First-principles data

When the band of the bend of OH bonded to two Zn (the lower in wavenumber of 2 such; one mode per cell) at the reacting site before the step O-SiH3* + H2O → O-SiH2(OH)* + H2 (earlier: SiH3(NiPr2) binds at O-H and loses NiPr2 as HNiPr2) on amorphous InGaZnO₄ surface carrying 6.9 × 10¹⁴ OH/cm² (in-plane cell area of 1.2 nm²) is calculated with r2SCAN+rVV10 (remark: not checked against measurements; one small patch, and a learned potential made the glass), the IR intensity per cell with the field normal to the surface is 0.0 km/mol.
When the band of the antisymmetric deformation of CH3 bonded to N (mixed with the umbrella of CH3 bonded to N; the higher in wavenumber of 2 such; 16 modes per cell) at the reacting site after the step Ti(NMe2)4 → Ti(NMe2)3* + NMe2* on bare iridium (111) substrate (in-plane cell area of 1.0 nm²) is calculated with rev-vdW-DF2 (remark: not checked against measurements; the product may have lower forms), the IR intensity per cell with the field normal to the surface is 11 km/mol.
When the band of the N-H stretch of weakly hydrogen-bonded NH bonded to two Si (the higher in wavenumber of 2 such; one mode per cell) at the reacting site before the step N-HfCl3* + NH3 → N-HfCl2(NH2)* + HCl (earlier: HfCl4 binds at N-H and loses Cl as HCl) on NH₂/NH-terminated β-Si₃N₄(0001) (6.0 NH₂ nm⁻², 6.0 NH nm⁻²) (in-plane cell area of 1.5 nm²) is calculated with DFT-PBEsol (remark: not checked against measurements; rough, from few k-points), the IR intensity per cell summed over both in-plane directions is 82 km/mol.
We ran DFT-PBEsol on the band of the Si-F stretch of F bonded to Si (4 modes per cell) on amorphous SiO2 with 4.1 F per nm² (1.5 nm² cell) (remark: not checked against measurements; one small patch, and a learned potential made the glass; rough, from few k-points) and found that its IR intensity per cell summed over both in-plane directions is 530 km/mol.
When the band of the bend of SiH bonded to three Si (4 modes per cell) beside the reacting site before the step B2H6(g) → BH3* + BH3(g) (at two neighbouring top atoms (bare Si and bare Si)) on otherwise H-covered Si(111) (1.2 nm² cell) is calculated with rev-vdW-DF2 (remark: not checked against measurements), the IR intensity per cell with the field normal to the surface is 0.0 km/mol.
When the band of the C-C stretch of CH2 bonded to C and Si (mixed with the rock of CH3 bonded to C; wag of CH2 bonded to C and Si; the higher in wavenumber of 2 such; one mode per cell) at the reacting site after the step O-H* + Si(nPr)Cl3 → O-Si(nPr)Cl2* + HCl on HfO₂(1̄11) (monoclinic, hydroxylated, terminal OH 2.3/nm², bridging OH 2.3/nm²) (in-plane cell area of 1.3 nm²) is calculated with r2SCAN+rVV10 (remark: not checked against measurements; the product may have lower forms), the IR intensity per cell with the field normal to the surface is 7.1 km/mol.
We ran r2SCAN+rVV10 on the band of the skeletal bend at N bonded to two C, Hf and Ru (mixed with the rock of CH3 bonded to N; the higher in wavenumber of 2 such; 2 modes per cell) at the reacting site after the step Hf(NMe2)4 → Hf(NMe2)3* + NMe2* on bare ruthenium (0001) substrate (in-plane cell area of 1.0 nm²) (remark: not checked against measurements; the product may have lower forms) and found that its IR intensity per cell with the field normal to the surface is 1.0 km/mol.
We ran rev-vdW-DF2 on the band of the rock of CH2 bonded to two C (the higher in wavenumber of 2 such; one mode per cell) at the reacting site after the step Ru(chd)(CO)3 → Ru(chd)(CO)2* + CO (chd = 1,3-cyclohexadiene) on (0001)-oriented α-Al₂O₃ with a hydroxylated surface (15.3 bridging OH sites/nm²) (in-plane cell area of 1.4 nm²) (remark: not checked against measurements; the product may have lower forms) and found that its IR intensity per cell with the field normal to the surface is 1.4 km/mol.
We ran rev-vdW-DF2 on the band of the bend of SH bonded to Zn (one mode per cell) at the reacting site before the step S-H* + MoO2Cl2 → S-MoO2Cl* + HCl on H₂S/zb-ZnS(110) (one molecule per top-layer Zn, 1/3 dissociated into SH and H) (in-plane cell area of 1.2 nm²) (remark: not checked against measurements) and found that its IR intensity per cell with the field normal to the surface is 3.0 km/mol.
We ran rev-vdW-DF2 on the band of the symmetric Mo-F stretch of F bonded to three Mo (one mode per cell) at the reacting site before the step WF5* → WF4* + F* (earlier: WF6 dissociates at its bond to F) on bare molybdenum (110) substrate (in-plane cell area of 1.1 nm²) (remark: not checked against measurements) and found that its IR intensity per cell with the field normal to the surface is 1.9 km/mol.
We ran r2SCAN+rVV10 on the band of the torsion of CH3 bonded to N (mixed with the In-N stretch of N bonded to two C and In; skeletal bend at N bonded to two C and In; one mode per cell) at the reacting site after the step SiMe3(NMe2) → SiMe3* + NMe2* on bare InAs(110) (in-plane cell area of 1.6 nm²) (remark: not checked against measurements; the product may have lower forms) and found that its IR intensity per cell with the field normal to the surface is 2.7 km/mol.
When the band of the Zn-O stretch of O bonded to Mo and Zn (2 modes per cell) at the reacting site after the step O-H* + MoO2Cl2 → O-MoO2Cl* + HCl on hydroxylated (0001) surface of wurtzite ZnO with 5.6 bridging OH groups per nm² (in-plane cell area of 1.1 nm²) is calculated with rev-vdW-DF2 (remark: not checked against measurements; the slab has an unscreened polarization field; the product may have lower forms), the IR intensity per cell with the field normal to the surface is 14 km/mol.